The reaction HfCl4 → HfCl3* + Cl* at a full inhibitor layer of methanethiol (bound by MeSH + OH* → CH3S* + H2O; 3.3 per nm²), less one molecule per cell, on amorphous HfO2 with 6.7 OH per 100 Å² of surface (1.19 nm² cell) was studied in optB88-vdW//r²SCAN+rVV10 (remark: not checked against measurements; one patch of a glass that a learned potential made), where its energy of the transition state with respect to the separated reactants equals -0.94 eV, its shift of the transition-state energy by the inhibitor, inhibited less uninhibited surface, each at its best site equals 1.06 eV and its final-state energy with products adsorbed, relative to reactants at infinite separation equals -1.37 eV.

The reaction [C6H5O]* + HfCl4 → Cl* + [C6H5O]HfCl3 at a full inhibitor layer of phenol (bound by phenol + OH* → C6H5O* + H2O; 4.1 per nm²) on amorphous SiO2 with 4.1 OH per nm² (1.45 nm² cell) was studied in optB88-vdW//r²SCAN+rVV10 (remark: not checked against measurements; one patch of a glass that a learned potential made; the slab has a lower form), where its energy of the transition state with respect to the separated reactants equals 1.76 eV, its transition-state energy relative to the adsorbed state equals 2.46 eV, its final-state energy with products adsorbed, relative to reactants at infinite separation equals -0.03 eV and its reaction energy from the separated reactants to the separated products equals 0.82 eV.

The reaction Y(MeCp)3 → C18H20Y* + H* (by C-H scission, with the H going to the surface's N; Y(MeCp)3 = tris(methylcyclopentadienyl)yttrium) on pristine (100) surface of TiN (1.16 nm² cell, gas at 10 Pa) was studied in transition-state theory on rev-vdW-DF2//r²SCAN+rVV10 (remark: this method missed its lab check on sticking probabilities; the product can fall back, so it assumes a further step that takes 1 s; with estimated vibrations), where its log10 of the site-normalised net rate (s⁻¹) at 150 °C, parallel reactions not considered equals -15.2, its log10 of the site-normalised net rate (s⁻¹) at 250 °C, parallel reactions not considered equals -15.2, its log10 of the site-normalised net rate (s⁻¹) at 350 °C, parallel reactions not considered equals -15.2 and its log10 of the site-normalised net rate (s⁻¹) at 450 °C, parallel reactions not considered equals -15.2.